Calculated properties

DFT-r2SCAN gives a neutral tellurium vacancy defect (7-fold site) in orthorhombic Na2PtTe2 (Cmc21) (periodic cell with 30 atoms) a maximum host-atom displacement of 0.208 Å.